DFT results

Compound; Space group; Functional; Result; experiment
Na2S2O7 (sodium pyrosulfate); C2; r2SCAN; "density ρ 2.50 g/cm^3; energy relative to competing phases 44 meV per atom; cohesive energy (E_coh) 4.24 eV per atom"; Na2S2O7 (P-1): density 2.66 g/cm³ (298 K)
GeTa2O7; C2; PBE; calculated Eg (direct) 3.69 eV; -
KTcCl6; I-4; HSE06; calculated Eg (direct) 0.58 eV; -
LiReMn2H6; Fm-3m; PET-OMat, harmonic (on a structure that the potential relaxed and DFT didn't); "frequency of the softest zone-centre optic mode with a machine-learning interatomic potential (negative when imaginary) -595 cm^-1; maximum phonon frequency at Γ from a machine-learned interatomic potential (no NAC) 2190 cm^-1; phonon ω_min over cell-doubling q (ML potential, < 0 if imaginary) -601 cm^-1; largest imaginary phonon frequency from a machine-learning potential (given as negative, 0 if none) -601 cm^-1; upper limit of the phonon spectrum predicted by an ML potential 2190 cm^-1"; -
elpasolite Cs2KInF6; Fm-3m; PBE; "density ρ 4.21 g/cm^3; energy relative to competing phases -40 meV per atom; cohesive energy (E_coh) 3.91 eV per atom"; -
NaCrH4; P2_1/c; r2SCAN; ΔHf -0.10 eV per atom; -
Na2FeIO6; P2_1/c; r2SCAN; ΔHf -1.22 eV per atom; -
MnSc2O2I4; P-4m2; r2SCAN+rVV10; net magnetization 0.00 μB per atom; -